Simulation summary

formula; symmetry; case; theory; remark; result
Gd-doped layered hexagonal Ga0.75Sc0.25N (12.5% of cation sites, layers held flat); -; cell and ions relaxed to zero stress, single Ga30Sc12Gd6N48 SQS cell; HSE06 on r2SCAN+rVV10 geometries; "this method missed its lab check; 4f levels left out"; computed bandgap (counting any defect levels) 2.45 eV
gaseous styrene; -; -; ωB97X-D3(BJ); -; "bond length r(C-H) 1.094 Å; r_min(C–C bond) 1.337 Å; largest bonded C–C distance 1.482 Å"
3C-SiC; F-43m; Er on Si's site, charge -1, no free-carrier scattering, 1e20 defects/cm³; PBEsol (partly with r2SCAN force constants) + T-matrix and Boltzmann transport; "the same calculation in r2SCAN missed its lab check on dopants that give free carriers; the defect's scattering is probably a little low; from a small supercell, whose images affect the defect strongly"; "average phonon-defect scattering rate at 2 THz 6.9 ns⁻¹; average phonon-defect scattering rate at 3 THz 810 ns⁻¹; average phonon-defect scattering rate at 4 THz 150 ns⁻¹; average phonon-defect scattering rate at 6 THz 71 ns⁻¹; average phonon-defect scattering rate at 8 THz 100 ns⁻¹; average phonon-defect scattering rate at 12 THz 78 ns⁻¹"
HF-promoted aqueous hydrolysis of the B–O bond in the borosilicate glass model cluster B(OH)2–OSi(OH)3; -; microsolvated by 3 extra waters, 1 mol/L etchant, associative route; PBE0-D3(BJ)/SMD//B3LYP-D4; "this method missed its lab check; the change with temperature is unreliable"; log10 of the pseudo-first-order Eyring rate constant per bond in s⁻¹ at 80 °C and 1 mol/L etchant 3.3
a-In-Zn-O (cation ratio In:Zn = 1:3); -; "O atom (bonded to 4 Zn; 3.98 Å from the defect) at an O vacancy (charge +2; the missing O was bonded to 1 In and 4 Zn; nearest metals Zn at 2.0 Å, Zn at 2.0 Å, In at 2.3 Å, Zn at 2.8 Å and Zn at 2.9 Å)"; HSE06 on r2SCAN geometries; "such values missed their lab check; a learned potential made the glass"; C_Q(¹⁷O) -3.86 MHz
P substitutional at the S site of freestanding single-layer 1T-ZrS2; -; -; HSE06 hybrid DFT; such values missed their lab check; "(2+/+) charge transition level above the VBM 0.41 eV; (2+/+) charge transition level below the CBM 1.64 eV; ε(+2/+1) vs. vacuum -6.70 eV; (+/-) charge transition level above the VBM 0.92 eV; (+/-) charge transition level below the CBM 1.14 eV; ε(+1/-1) vs. vacuum -6.19 eV"
Sm-doped polar orthorhombic ZrO2 (Pca2₁) with Sm on 12.5% of cation sites and charge-compensating vacancies on 3.12% of O sites; -; mechanically free, single Zr28Sm4O62 SQS, monodomain, long axis as 1, polarization as 3, sign of P taken from the fluorite reference; r2SCAN+rVV10; a more distorted form of the stress-free polar phase is lower; "clamped-ion e33 0.53 C/m²; e33, ionic part -1.55 C/m²; unrelaxed-ion elastic constant C33 411 GPa"
CH3CH(CH3)NCHCHNC(CH2)CH3 adsorbed on Al/Ni-terminated NiAl(110); -; -; rev-vdW-DF2; this method missed its lab check; "energy of adsorption (negative = exothermic) -2.53 eV; formation energy taking CH4(g), NH3(g) and H2(g) as reference states 7.09 eV"
tantalum diboride; P6/mmm, No. 191; aluminum diffusion by exchange with a vacancy, substitutional on the Ta site, paired with V_Ta; RPBE on r2SCAN geometries; "not checked against measurements; activation energies built on it missed their lab check"; "migration barrier within the (001) plane 4.90 eV; Em (3D), upper bound 7.46 eV; maximum saddle-point energy of the dopant-moving jumps, with the lowest dopant–vacancy pair as zero 1.19 eV"
fcc iridium; -; iridium vacancy; DFT (PBEsol); this method missed its lab check; "formation energy relative to the unstrained crystal at -1.5% hydrostatic volume strain -200 meV; formation energy relative to the unstrained crystal at +1.5% hydrostatic volume strain 179 meV; ΔEf at -2% biaxial strain in the (111) plane -473 meV; ΔEf at +2% biaxial strain in the (111) plane 289 meV; formation energy relative to the unstrained crystal at -1% strain under [100] uniaxial stress -63 meV; formation energy relative to the unstrained crystal at +1% strain under [100] uniaxial stress 47 meV"
gas-phase formation of Hf(CH3O)3(CH3) and Al(CH3O)(CH3)2 from Hf(CH3O)4 and Al(CH3)3 via ligand exchange; -; -; collision-limit rate theory on ωB97M-V//ωB97X-D3(BJ); "not checked against measurements; no saddle was found, and the real rate may be far lower; one step's saddle wasn't found in DFT; the pair may be trapped as a complex"; "log10 of an upper limit on the rate constant (cm³ molecule⁻¹ s⁻¹) at 100 °C in the high-pressure limit -11.9; log10 of an upper limit on the rate constant (cm³ molecule⁻¹ s⁻¹) at 200 °C in the high-pressure limit -11.0; log10 of an upper limit on the rate constant (cm³ molecule⁻¹ s⁻¹) at 300 °C in the high-pressure limit -10.5; log10 of an upper limit on the rate constant (cm³ molecule⁻¹ s⁻¹) at 400 °C in the high-pressure limit -10.1"
diamond cubic silicon; -; boron on a lattice site neighboring nitrogen on a lattice site, charge -1, C3v symmetry, local vibrational mode: the 2nd highest of 2, 2-fold degenerate; r2SCAN meta-GGA; -; ν_harm(¹⁵N) − ν_harm(¹⁴N) for isotopic substitution of the defect N -17.7 cm^-1